Calculated properties

## the reaction MoH2(Cp)* → MoH2* + (Cp)* on Si-terminated Mo5Si3(110)
rev-vdW-DF2 results
remark: the saddle has no imaginary mode on a rigid slab; the barrier may be far too high, as the path may not begin at the reactant's lowest pose
Mo–C distance in the transition state, breaking bond: 3.77 Å
Q_ads^TS (Bader, net): -0.81 e
ZPE difference between transition state and initial state: -0.09 eV

## reaction MoCp(CO)(NO)* → Mo(CO)(NO)* + (Cp)* on Mo(111)
rev-vdW-DF2 results
remark: DFT didn't follow the whole path
Mo–C distance in the transition state, breaking bond: 2.30 Å
magnitude of the imaginary frequency at the transition state in the rigid-slab approximation: 105 1/cm
Q_ads^TS (Bader, net): -2.29 e
ZPE difference between transition state and initial state: -0.14 eV